crystal & case & method & remark & result \\
\hline
Nb-N cleavage by F⁻(aq) in NbO(OH)₂-NHNbO(OH)₂ (oxidized Nb nitride surface, cluster model) & plus 3 explicit H2O, etchant conc. 1 M, route beginning with attachment of the incoming group to the metal & ωB97M-V/C-PCM//B3LYP-D4 & this method missed its lab check; the vibrations don't confirm a saddle; the metal has fewer neighbors than in many solids, so may react far more easily than its film; the metal may hold too few waters; ωB97M-V's barriers on metals are below measured ones; forms with a further bridge, which can be much lower, were left out & Gibbs energy barrier at 25 °C (largest rise from the reactants or any minimum reached first) 56.5 kJ/mol; log10 of the Eyring rate per bond in s⁻¹ (25 °C, 1 mol/L of etchant) 2.9 \\
oxidative reaction of H₂O₂ with the Ge–H bond of Ge(SiH₃)(OH)₂–H (a molecular model of SiGe) in aqueous medium & one-step oxidation pathway at c_etchant = 1 M, model with 3 additional explicit H₂O & PBE0-D3(BJ)/SMD//B3LYP-D4 & this method missed its lab check; B3LYP-D4 and ωB97M-V disagree, so the saddle may be misplaced; ωB97M-V's barriers for Ge and SiGe are far above those from measured etch rates & Gibbs energy barrier at 25 °C (largest rise from the reactants or any minimum reached first) 124.4 kJ/mol; log10 of the Eyring rate per bond in s⁻¹ (25 °C, 1 mol/L of etchant) -9.0 \\
Ge–O scission by HF(aq) + H₃O⁺(aq) in the GeF₃-OSiH₃ cluster representing the oxide of SiGe & associative route in 1 M pre-associated etchant with 3 extra explicit solvent waters & ωB97M-V/C-PCM//B3LYP-D4 & this method missed its lab check; rough, as its top isn't a saddle & Gibbs energy barrier at 25 °C (largest rise from the reactants or any minimum reached first) 54.8 kJ/mol; log10 of the Eyring rate per bond in s⁻¹ (25 °C, 1 mol/L of preassociated etchant) 3.2 \\
Si–N bond cleavage by F⁻ in the silicon nitride cluster model Si(OH)₃-NH₂ in aqueous solution & explicit solvation by 3 further H2O, 1 mol dm⁻³ etchant, associative mechanism as an alternative to the lowest route found & r²SCAN-D4/SMD//B3LYP-D4 & this method missed its lab check; ωB97M-V's Si-N barriers are far below those from measured etch rates & Gibbs energy barrier at 25 °C (largest rise from the reactants or any minimum reached first) 50.8 kJ/mol \\
the aqueous oxidation of the Si-H bond of Si-H on the dimer of a nine-atom cage cut from Si(100) and capped with H (a cluster model of silicon) by H2O2 & 3 further explicit waters, etchant at 1 mol/L, an alternative to the lowest path found, one-step oxidation & ωB97M-V/C-PCM//B3LYP-D4 & this method missed its lab check; probably too high, as this functional overestimates saddles with a long O-O bond & Gibbs energy barrier at 25 °C (largest rise from the reactants or any minimum reached first) 175.4 kJ/mol \\
aqueous cleavage of the Si-O bond of Si(CH3)3-OSiH3 (a cluster model of a low-k organosilicate) by water (helped by acetic acid) & direct reaction in 1 M etchant without forming an adduct, 3 extra explicit solvent waters & LC-ωPBE-D3(BJ)/SMD//B3LYP-D4 & this method missed its lab check & Gibbs energy barrier at 25 °C (largest rise from the reactants or any minimum reached first) 101.7 kJ/mol; log10 of the Eyring rate per bond in s⁻¹ (25 °C, 1 mol/L of etchant) -5.0 \\
aqueous oxidation of the Si-H bond of Si(OSiH3)3-H (a cluster model of silicon's native oxide) by H2O2 & stepwise oxidative pathway, 1 M etchant, 3 added explicit waters & ωB97M-V/C-PCM//B3LYP-D4 & this method missed its lab check & Gibbs energy barrier at 25 °C (largest rise from the reactants or any minimum reached first) 134.0 kJ/mol; log10 of the Eyring rate per bond in s⁻¹ (25 °C, 1 mol/L of etchant) -10.7 \\
breaking of the Ga-P bond in a cluster model of GaP, Ga(OH)₂(H₂O)-PH₂, on reaction with HF in the aqueous phase & plus 2 explicit H2O, etchant conc. 1 M, route beginning with attachment of the incoming group to the metal & PBE0-D3(BJ)/SMD//B3LYP-D4 & this method missed its lab check; the metal has fewer neighbors than in many solids, so may react far more easily than its film; the metal may hold too few waters; ωB97M-V's barriers on metals are below measured ones & Gibbs energy barrier at 25 °C (largest rise from the reactants or any minimum reached first) 57.0 kJ/mol; log10 of the Eyring rate per bond in s⁻¹ (25 °C, 1 mol/L of etchant) 2.8 \\
Hf(OH)₃-NH₂ + H₂O₂ reaction (aq, Hf–N cleavage, O–O retained, cluster model of oxidized Hf nitride surface) & plus 3 explicit H2O, etchant conc. 1 M, route beginning with attachment of the incoming group to the metal & LC-ωPBE-D3(BJ)/SMD//B3LYP-D4 & this method missed its lab check; the metal has fewer neighbors than in many solids, so may react far more easily than its film; the metal may hold too few waters; ωB97M-V's barriers on metals are below measured ones & Gibbs energy barrier at 25 °C (largest rise from the reactants or any minimum reached first) 53.6 kJ/mol; log10 of the Eyring rate per bond in s⁻¹ (25 °C, 1 mol/L of etchant) 3.4 \\
aqueous Si-N acid hydrolysis of Si(OH)₂F-NHSiH₃ (SiN cluster model) with H₃O⁺ & extra explicit waters: 3, etchant: 1 M, mechanism: associative & r²SCAN-D4/SMD//B3LYP-D4 & this method missed its lab check; ωB97M-V's Si-N barriers are far below those from measured etch rates & Gibbs energy barrier at 25 °C (largest rise from the reactants or any minimum reached first) 46.4 kJ/mol; log10 of the Eyring rate per bond in s⁻¹ (25 °C, 1 mol/L of etchant) 4.7 \\
the aqueous cleavage of the Si-N bond of SiF3-N(SiH3)2 (a cluster model of silicon nitride) by water & 3 further explicit waters, in pure water, associative path & PBE0-D3(BJ)/SMD//B3LYP-D4 & this method missed its lab check; ωB97M-V's Si-N barriers are far below those from measured etch rates & Gibbs energy barrier at 25 °C (largest rise from the reactants or any minimum reached first) 36.0 kJ/mol; log10 of the Eyring rate per bond in s⁻¹ (25 °C, in pure water) 6.5 \\
aqueous cleavage of the Si-O bond of Si((CH2)3NH2)(OH)2-OSiH3 (a cluster model of a low-k film or a silane's monolayer) by water & associative route in pure H₂O, 3 explicit waters in addition to the reactants & LC-ωPBE-D3(BJ)/SMD//B3LYP-D4 & this method missed its lab check & Gibbs energy barrier at 25 °C (largest rise from the reactants or any minimum reached first) 70.5 kJ/mol; log10 of the Eyring rate per bond in s⁻¹ (25 °C, in pure water) 0.4 \\
aqueous Si(NH₂)₃-NHSi(CH₃)₃ + HF + H₃O⁺ reaction (Si–N cleavage, SiCN cluster model) & associative route in 1 M pre-associated etchant with 3 extra explicit solvent waters & ωB97M-V/C-PCM//B3LYP-D4 & this method missed its lab check; probably overstates the barrier, as another protonated group would leave first; ωB97M-V's Si-N barriers are far below those from measured etch rates & Gibbs energy barrier at 25 °C (largest rise from the reactants or any minimum reached first) 53.4 kJ/mol; log10 of the Eyring rate per bond in s⁻¹ (25 °C, 1 mol/L of preassociated etchant) 3.4 \\
breaking of the Sc-O bond in a cluster model of Sc₂O₃, Sc(OH)F(H₂O)-OSc(OH)₂(H₂O), on reaction with HCl in the aqueous phase & alternative to the lowest reaction path found, bond from metal to entering group formed first, 3 extra explicit waters, c(etchant) = 1 mol/L, etchant fragments already together & r²SCAN-D4/SMD//B3LYP-D4 & this method missed its lab check; the vibrations don't confirm a saddle; the metal has fewer neighbors than in many solids, so may react far more easily than its film; the metal may hold too few waters; ωB97M-V's barriers on metals are below measured ones; forms with a further bridge, which can be much lower, were left out & Gibbs energy barrier at 25 °C (largest rise from the reactants or any minimum reached first) 56.5 kJ/mol \\
the aqueous cleavage of the Si-Ge bond of SiHF2-GeH3 (a cluster model of SiGe) by water & 3 further explicit waters, in pure water, an alternative to the lowest path found, associative path & PBE0-D3(BJ)/SMD//B3LYP-D4 & this method missed its lab check; ωB97M-V's barriers for Ge and SiGe are far above those from measured etch rates & Gibbs energy barrier at 25 °C (largest rise from the reactants or any minimum reached first) 63.8 kJ/mol \\
breaking of the Hf-O bond in a cluster model of HfO₂, Hf(OH)₃-OHf(OH)₃, on reaction with H₃PO₄ in the aqueous phase & plus 3 explicit H2O, etchant conc. 1 M, route beginning with attachment of the incoming group to the metal & ωB97M-V/SMD//B3LYP-D4 & this method missed its lab check; a lower path may exist; the metal has fewer neighbors than in many solids, so may react far more easily than its film; the metal may hold too few waters; ωB97M-V's barriers on metals are below measured ones; forms with a further bridge, which can be much lower, were left out & Gibbs energy barrier at 25 °C (largest rise from the reactants or any minimum reached first, even off the path) 54.3 kJ/mol; log10 of the Eyring rate per bond in s⁻¹ (25 °C, 1 mol/L of etchant) 3.3 \\
Si-N cleavage reaction in the SiN_x wet etch by aqueous HF (model cluster Si(NH₂)(OH)₂-NH₂) & explicit solvation by 3 further H2O, 1 mol dm⁻³ etchant, associative mechanism as an alternative to the lowest route found & LC-ωPBE-D3(BJ)/SMD//B3LYP-D4 & this method missed its lab check; ωB97M-V's Si-N barriers are far below those from measured etch rates & Gibbs energy barrier at 25 °C (largest rise from the reactants or any minimum reached first) 35.3 kJ/mol \\
Si(SiH₃)(OH)₂-SiH₃ + HO₂⁻ reaction in water (Si–Si bond oxidation, silicon cluster model) & stepwise oxidative pathway, 1 M etchant, 3 added explicit waters & LC-ωPBE-D3(BJ)/SMD//B3LYP-D4 & this method missed its lab check & Gibbs energy barrier at 25 °C (largest rise from the reactants or any minimum reached first) 45.5 kJ/mol; log10 of the Eyring rate per bond in s⁻¹ (25 °C, 1 mol/L of etchant) 4.8 \\
the aqueous cleavage of the Ge-Ge bond of GeH(GeH3)2-GeH3 (a cluster model of germanium) by HF2⁻ & 3 further explicit waters, etchant at 1 mol/L, direct path with no adduct & ωB97M-V/C-PCM//B3LYP-D4 & this method missed its lab check; ωB97M-V's barriers for Ge and SiGe are far above those from measured etch rates & Gibbs energy barrier at 25 °C (largest rise from the reactants or any minimum reached first) 161.8 kJ/mol; log10 of the Eyring rate per bond in s⁻¹ (25 °C, 1 mol/L of etchant) -15.6 \\
the aqueous cleavage of the Si-O bond of Si(NHSiH3)2(OH)-OSiH3 (a cluster model of silicon oxynitride) by HF2⁻ & 3 further explicit waters, etchant at 1 mol/L, associative path & r²SCAN-D4/SMD//B3LYP-D4 & this method missed its lab check & Gibbs energy barrier at 25 °C (largest rise from the reactants or any minimum reached first) 40.6 kJ/mol; log10 of the Eyring rate per bond in s⁻¹ (25 °C, 1 mol/L of etchant) 5.7 \\
aqueous cleavage of the Si-O bond of Si(OH)3-OC2H5 (a cluster model of deposited SiO2) by F⁻ & extra explicit waters: 3, etchant: 1 M, mechanism: associative & LC-ωPBE-D3(BJ)/SMD//B3LYP-D4 & this method missed its lab check & Gibbs energy barrier at 25 °C (largest rise from the reactants or any minimum reached first) 82.8 kJ/mol; log10 of the Eyring rate per bond in s⁻¹ (25 °C, 1 mol/L of etchant) -1.7 \\
reaction of NH₂OH, via its O atom, with the SnO₂ cluster model Sn(OH)₃-OSn(OH)₃ that breaks the Sn–O bond in aqueous solution & 1 M etchant, 3 extra explicit solvent waters, competing path to the lowest found, bond from metal to incoming group forms first & PBE0-D3(BJ)/SMD//B3LYP-D4 & this method missed its lab check; the metal has fewer neighbors than in many solids, so may react far more easily than its film; the metal may hold too few waters; ωB97M-V's barriers on metals are below measured ones; forms with a further bridge, which can be much lower, were left out & Gibbs energy barrier at 25 °C (largest rise from the reactants or any minimum reached first) 57.4 kJ/mol \\
reaction of NH₂OH, via its O atom, with the In₂O₃ cluster model In(OH)₂(H₂O)-OIn(OH)₂(H₂O) that breaks the In–O bond in aqueous solution & plus 3 explicit H2O, etchant conc. 1 M, route beginning with attachment of the incoming group to the metal & r²SCAN-D4/SMD//B3LYP-D4 & this method missed its lab check; the metal has fewer neighbors than in many solids, so may react far more easily than its film; the metal may hold too few waters; ωB97M-V's barriers on metals are below measured ones; forms with a further bridge, which can be much lower, were left out & Gibbs energy barrier at 25 °C (largest rise from the reactants or any minimum reached first, even off the path) 47.0 kJ/mol; log10 of the Eyring rate per bond in s⁻¹ (25 °C, 1 mol/L of etchant) 4.6 \\
splitting of the germanium–hydrogen bond of Ge(SiH₃)₂F–H (a cluster mimicking SiGe) by the HF₂⁻ anion in water & direct reaction in 1 M etchant without forming an adduct, 3 extra explicit solvent waters & LC-ωPBE-D3(BJ)/SMD//B3LYP-D4 & this method missed its lab check; ωB97M-V's barriers for Ge and SiGe are far above those from measured etch rates & Gibbs energy barrier at 25 °C (largest rise from the reactants or any minimum reached first) 125.2 kJ/mol; log10 of the Eyring rate per bond in s⁻¹ (25 °C, 1 mol/L of etchant) -9.1 \\